Simulation summary

compound	symmetry	case	functional	remark	quadrupole coupling eQVzz/h of ²⁷Al [MHz]	net spin on the atom (in its Voronoi cell) [electrons]
θ-Al2O3	C2/m	N on O's site next to N on O's site, charge -1, spin 1/2, on the O site with 3 Al at a mean 1.79 Å and the O site with 3 Al at a mean 1.79 Å, about C2h symmetry, nucleus: Al with 3 O at 1.77 to 1.80 Å and 1 N at 1.78 Å, 1.78 Å from the atom with the most spin, mean of 4 alike	DD-PBE0 on HSE06 geometries	this charge is never the stable one	-8.67	0.002
wurtzite AlN	P6$_3$mc	beryllium replacing aluminum (Be$_{Al}$), charge 0, spin 1/2, about C3v symmetry, nucleus: Al with 4 N at 1.89 to 1.90 Å, 2.83 Å from the atom with the most spin	r²SCAN on HSE06 geometries	-	1.58	-0.003